Calculated properties

reaction MoH(Cp)* → MoH* + (Cp)* on Mo(110) by harmonic transition-state theory on optB88-vdW//rev-vdW-DF2 (remark: the same calculation in rev-vdW-DF2 missed its lab check on barriers; an adsorbate's ring lies on the surface, and has nearly left its metal) => log10 of the forward rate constant in s⁻¹ (200 °C) 8.9, log10 of the forward rate constant in s⁻¹ (300 °C) 9.6, log10 of the forward rate constant in s⁻¹ (400 °C) 10.1
SiHI* dissociation to SiI* + H* on the CoSi$_2$(110) surface exposing both Co and Si by harmonic transition-state theory on r²SCAN+rVV10//rev-vdW-DF2 (remark: the same calculation in rev-vdW-DF2 missed its lab check on barriers) => log10 of the forward rate constant in s⁻¹ (200 °C) 11.2, log10 of the forward rate constant in s⁻¹ (300 °C) 11.5, log10 of the forward rate constant in s⁻¹ (400 °C) 11.7, log10 of the backward rate constant in s⁻¹ (300 °C, per site at unit coverages) 6.3
dissociation of adsorbed CH$_3$OH into adsorbed CH$_3$O and H on O-precovered Ir(111) (9.7 O atoms per nm²), 1.03 nm² cell by harmonic transition-state theory on r²SCAN+rVV10//rev-vdW-DF2 (remark: the same calculation in rev-vdW-DF2 missed its lab check on clean surfaces' barriers; the layer rearranges into a higher form than its reference, and a lower one may exist; the barrier may be too high, as the path starts above the reactants' lowest state; the search may have missed a lower arrangement of the layer) => log10 of the forward rate constant in s⁻¹ (200 °C) -1.5, log10 of the forward rate constant in s⁻¹ (300 °C) 0.9, log10 of the forward rate constant in s⁻¹ (400 °C) 2.6, log10 of the backward rate constant in s⁻¹ (300 °C, per site at unit coverages) 8.9
CH$_3$N(CH)CH$_2$* dissociation to CH$_3$N(CH)CH* + H* on the RuAl(110) surface exposing both Al and Ru by harmonic transition-state theory on rev-vdW-DF2 (remark: this method missed its lab check on barriers) => log10 of the forward rate constant in s⁻¹ (200 °C) 11.1, log10 of the forward rate constant in s⁻¹ (300 °C) 11.4, log10 of the forward rate constant in s⁻¹ (400 °C) 11.6, log10 of the backward rate constant in s⁻¹ (300 °C, per site at unit coverages) 7.0
elementary step CHCC* → CH* + C2* over Al/Cu-terminated CuAl$_2$(101) (θ phase) by harmonic transition-state theory on RPBE//rev-vdW-DF2 (remark: the surface itself rearranges) => log10 of the forward rate constant in s⁻¹ (200 °C) -3.2, log10 of the forward rate constant in s⁻¹ (300 °C) -0.4, log10 of the forward rate constant in s⁻¹ (400 °C) 1.6, log10 of the backward rate constant in s⁻¹ (300 °C, per site at unit coverages) 9.2
the reaction Rh(acac)(cod)* → Rh(acac)* + cod* on Rh(211) precovered with 11.2 B per nm², 1.78 nm² cell, acac: acetylacetonate, cod: 1,5-cyclooctadiene by harmonic transition-state theory on RPBE//rev-vdW-DF2 (remark: the surface itself rearranges; the barrier may be far too high, as the path may not begin at the reactant's lowest pose; DFT didn't follow the whole path; may be too fast, as any rise to the separated fragments isn't counted; the reactant is unbound in this method, so this means little) => log10 of the forward rate constant in s⁻¹ (200 °C) 2.1, log10 of the forward rate constant in s⁻¹ (300 °C) 4.0, log10 of the forward rate constant in s⁻¹ (400 °C) 5.4
reaction Ti(CH3)(Cp)* → Ti(CH3)* + (Cp)* on Si/Ti-terminated C54-TiSi2(131) (axes a < b < c) by harmonic transition-state theory on rev-vdW-DF2 (remark: this method missed its lab check on barriers; the saddle has no imaginary mode on a rigid slab; the surface itself rearranges; the barrier may be too low, as DFT didn't follow the whole path; a much lower path may exist; DFT didn't follow the whole path) => log10 of the forward rate constant in s⁻¹ (200 °C) -7.2, log10 of the forward rate constant in s⁻¹ (300 °C) -3.7, log10 of the forward rate constant in s⁻¹ (400 °C) -1.3, log10 of the backward rate constant in s⁻¹ (300 °C, per site at unit coverages) 3.6
reaction CH* → C* + H* on Al-terminated γ-TiAl(110) precovered with 15.3 Al per nm², 1.37 nm² cell by harmonic transition-state theory on RPBE//rev-vdW-DF2 => log10 of the forward rate constant in s⁻¹ (200 °C) -2.0, log10 of the forward rate constant in s⁻¹ (300 °C) 0.7, log10 of the forward rate constant in s⁻¹ (400 °C) 2.6, log10 of the backward rate constant in s⁻¹ (300 °C, per site at unit coverages) -1.4
loss of one H atom from adsorbed HCHO to the Ru(0001) surface, leaving HCO* and H*, at a C$_2$H$_5$ precoverage of 5.9 per nm², 1.02 nm² cell by harmonic transition-state theory on rev-vdW-DF2 (remark: this method missed its lab check on clean surfaces' barriers) => log10 of the forward rate constant in s⁻¹ (200 °C) 12.6, log10 of the forward rate constant in s⁻¹ (300 °C) 12.8, log10 of the forward rate constant in s⁻¹ (400 °C) 12.9
reaction CHC* → CH* + C* on Al/Cu-terminated η2-CuAl(001) (axes b < c < a) by harmonic transition-state theory on r²SCAN+rVV10//rev-vdW-DF2 (remark: the same calculation in rev-vdW-DF2 missed its lab check on barriers; the surface itself rearranges) => log10 of the forward rate constant in s⁻¹ (200 °C) -7.2, log10 of the forward rate constant in s⁻¹ (300 °C) -3.8, log10 of the forward rate constant in s⁻¹ (400 °C) -1.5, log10 of the backward rate constant in s⁻¹ (300 °C, per site at unit coverages) -1.2
reaction Me-amd* → CH3CNCH3* + CH3N* on Al-terminated Ni2Al3(10-11), Me-amd: N,N'-dimethylacetamidinate by harmonic transition-state theory on optB88-vdW//rev-vdW-DF2 (remark: the same calculation in rev-vdW-DF2 missed its lab check on barriers) => log10 of the forward rate constant in s⁻¹ (200 °C) 7.6, log10 of the forward rate constant in s⁻¹ (300 °C) 8.4, log10 of the forward rate constant in s⁻¹ (400 °C) 9.0, log10 of the backward rate constant in s⁻¹ (300 °C, per site at unit coverages) 2.8
reaction HfCp(NH)Cl2* → HfCpNCl2* + H* on Hf/N-terminated HfN(100) by harmonic transition-state theory on r²SCAN+rVV10//rev-vdW-DF2 (remark: the same calculation in rev-vdW-DF2 missed its lab check on barriers; the barrier may be too low, as DFT didn't follow the whole path) => log10 of the forward rate constant in s⁻¹ (200 °C) -0.9, log10 of the forward rate constant in s⁻¹ (300 °C) 1.6, log10 of the forward rate constant in s⁻¹ (400 °C) 3.4, log10 of the backward rate constant in s⁻¹ (300 °C, per site at unit coverages) 2.9
SiHCl$_3$(ads) → SiCl$_3$(ads) + H(ads) on Si-terminated PtSi(011), axes b < a < c, at an Si precoverage of 15.8 nm⁻², 1.58 nm² cell by harmonic transition-state theory on r²SCAN+rVV10//rev-vdW-DF2 (remark: the same calculation in rev-vdW-DF2 missed its lab check on clean surfaces' barriers; the saddle has no imaginary mode on a rigid slab; the search may have missed a lower arrangement of the layer; may be too fast, as any rise to the separated fragments isn't counted) => log10 of the forward rate constant in s⁻¹ (200 °C) 5.1, log10 of the forward rate constant in s⁻¹ (300 °C) 6.3, log10 of the forward rate constant in s⁻¹ (400 °C) 7.0, log10 of the reaction probability per collision from the gas (300 °C) -6.2
reaction Ni(acac)2* → Ni(CH3C(O)CHC(CH2)O)(acac)* + H* on Ni/Si-terminated NiSi(111) precovered with 7.8 Ni per nm², 1.54 nm² cell, acac: acetylacetonate by harmonic transition-state theory on rev-vdW-DF2 (remark: this method missed its lab check on clean surfaces' barriers; may be too fast, as any rise to the separated fragments isn't counted) => log10 of the forward rate constant in s⁻¹ (200 °C) 3.2, log10 of the forward rate constant in s⁻¹ (300 °C) 4.9, log10 of the forward rate constant in s⁻¹ (400 °C) 6.0, log10 of the reaction probability per collision from the gas (300 °C) 0.0
decomposition of adsorbed SiI$_3$OCH(CH$_3$)$_2$ to adsorbed CH$_3$CH(CH$_3$)O and adsorbed SiI$_3$ on Si/Ti-terminated Ti$_5$Si$_3$(0001) by harmonic transition-state theory on rev-vdW-DF2 (remark: this method missed its lab check on barriers; the program warned about an electronic state; an adsorbate has partly split; it probably has a faster way to split; further bonds break past the saddle) => log10 of the forward rate constant in s⁻¹ (200 °C) 7.7, log10 of the forward rate constant in s⁻¹ (300 °C) 8.6, log10 of the forward rate constant in s⁻¹ (400 °C) 9.3
surface step MoF$_5$* + H* → MoF$_4$* + HF* on the Mo/Si-terminated (110) surface of tetragonal MoSi$_2$ by harmonic transition-state theory on RPBE//rev-vdW-DF2 => log10 of the forward rate constant in s⁻¹ (200 °C, per site at unit coverages) -3.8, log10 of the forward rate constant in s⁻¹ (300 °C, per site at unit coverages) -1.0, log10 of the forward rate constant in s⁻¹ (400 °C, per site at unit coverages) 1.0, log10 of the backward rate constant in s⁻¹ (300 °C, per site at unit coverages) 0.3
reaction (MeCp)* → cyclo[C(CH2)CHCHCHCH]* + H* on Si-terminated ZrSi2(021) (axes c < a < b) by harmonic transition-state theory on optB88-vdW//rev-vdW-DF2 (remark: the same calculation in rev-vdW-DF2 missed its lab check on barriers) => log10 of the forward rate constant in s⁻¹ (200 °C) 1.9, log10 of the forward rate constant in s⁻¹ (300 °C) 3.6, log10 of the forward rate constant in s⁻¹ (400 °C) 4.9, log10 of the backward rate constant in s⁻¹ (300 °C, per site at unit coverages) 0.0
reaction ScCp2* → Sc(Cp)* + (Cp)* on Sc/Si-terminated ScSi(010) (axes c < a < b) by harmonic transition-state theory on r²SCAN+rVV10//rev-vdW-DF2 (remark: the same calculation in rev-vdW-DF2 missed its lab check on barriers; DFT didn't follow the whole path) => log10 of the forward rate constant in s⁻¹ (200 °C) 0.7, log10 of the forward rate constant in s⁻¹ (300 °C) 3.1, log10 of the forward rate constant in s⁻¹ (400 °C) 4.7, log10 of the backward rate constant in s⁻¹ (300 °C, per site at unit coverages) 9.4
MoBr$_4$* dissociation into MoBr$_3$* and Br* on Si-terminated Mo$_3$Si(110) with 7.4 preadsorbed Cl atoms per nm², 1.35 nm² cell by harmonic transition-state theory on rev-vdW-DF2 (remark: this method missed its lab check on clean surfaces' barriers; the layer rearranges into a higher form than its reference, and a lower one may exist; may be too fast, as any rise to the separated fragments isn't counted) => log10 of the forward rate constant in s⁻¹ (200 °C) 8.5, log10 of the forward rate constant in s⁻¹ (300 °C) 9.2, log10 of the forward rate constant in s⁻¹ (400 °C) 9.6
reaction AlF$_3$* → AlF$_2$* + F* on Al-terminated D023-ZrAl$_3$(110) by harmonic transition-state theory on r²SCAN+rVV10//rev-vdW-DF2 (remark: the same calculation in rev-vdW-DF2 missed its lab check on barriers) => log10 of the forward rate constant in s⁻¹ (200 °C) 6.5, log10 of the forward rate constant in s⁻¹ (300 °C) 7.7, log10 of the forward rate constant in s⁻¹ (400 °C) 8.5, log10 of the backward rate constant in s⁻¹ (300 °C, per site at unit coverages) 10.2, log10 of the reaction probability per collision from the gas (300 °C) 0.0
the reaction AlCl3* → AlCl2* + Cl* on Al-terminated Al3Ta(110) precovered with 8.6 CH3 per nm², 1.4 nm² cell by harmonic transition-state theory on RPBE//rev-vdW-DF2 (remark: an adsorbed state may be short-lived; the layer has a lower arrangement that the search missed; no saddle was found on the path; may be too fast, as any rise to the separated fragments isn't counted) => log10 of the forward rate constant in s⁻¹ (200 °C) -21.3, log10 of the forward rate constant in s⁻¹ (300 °C) -15.5, log10 of the forward rate constant in s⁻¹ (400 °C) -11.4
Ti(CH$_3$)Cl$_3$* + H* → TiCl$_3$* + CH$_4$* on Al-terminated Al$_3$Ti(110) by harmonic transition-state theory on RPBE//rev-vdW-DF2 (remark: the barrier may be far too high, as the path may not begin at the reactant's lowest pose) => log10 of the forward rate constant in s⁻¹ (200 °C, per site at unit coverages) 5.7, log10 of the forward rate constant in s⁻¹ (300 °C, per site at unit coverages) 7.1, log10 of the forward rate constant in s⁻¹ (400 °C, per site at unit coverages) 8.1, log10 of the backward rate constant in s⁻¹ (300 °C, per site at unit coverages) -1.2
NH$_2$NH(ads) → NH$_2$(ads) + NH(ads) on Ni(111) by harmonic transition-state theory on r²SCAN+rVV10//rev-vdW-DF2 (remark: the same calculation in rev-vdW-DF2 missed its lab check on barriers) => log10 of the forward rate constant in s⁻¹ (200 °C) 6.1, log10 of the forward rate constant in s⁻¹ (300 °C) 7.4, log10 of the forward rate constant in s⁻¹ (400 °C) 8.4, log10 of the backward rate constant in s⁻¹ (300 °C, per site at unit coverages) -4.7